First-principles data

formula; space group; functional; E(VB) − E(VB−1) [eV]
SSc₂Se₂; #12; DFT-r2SCAN; 0.09
Fr3Cu3As2; R-3m; r²SCAN+rVV10; 0.12
C₁₄H₁₅NO₂; #2; r²SCAN+rVV10; 0.01
CdTcO4Cl; C2/m; DFT-r2SCAN; 0.10
In₂O₉Pb₂Si₂; #33; DFT-r2SCAN; 0.00
InO₄P; #82; DFT-r2SCAN; 0.02
AuCa₂Na₃O₆; #12; DFT-r2SCAN; 0.16
LiPmS₂; #166; DFT-r2SCAN; 0.16
N₁₁Si₆Y₃; #100; DFT-r2SCAN; 0.07
CdZnTeSe; Cc; r²SCAN+rVV10; 0.02
Ba₄SnTe₅; #79; r²SCAN+rVV10; 0.13
BrCl₆Rb; #12; r²SCAN+rVV10; 0.00
Br₃Cl₃INb₃Se; #156; r²SCAN+rVV10; 0.00
RuS3O9; Cc; DFT-r2SCAN; 0.00
Cs₄F₂O; #55; r²SCAN+rVV10; 0.00
Cd₂La₃O₁₄Sb₃; #166; DFT-r2SCAN; 0.00
CuAsO2; C2; DFT-r2SCAN; 0.31
Ag2CO3; P21/m; DFT-r2SCAN; 0.92
BaPtS₂; #63; r²SCAN+rVV10; 0.68
AlP₃Sr₃; #62; r²SCAN+rVV10; 0.00
O₆Pb₂SbY; #15; DFT-r2SCAN; 0.02
Cu2GaAlS4; I-42m; DFT-r2SCAN; 0.00
O₃TeZn; #62; DFT-r2SCAN; 0.23
C10H10Cl4I2N2O2U; C2/m; r²SCAN+rVV10; 0.02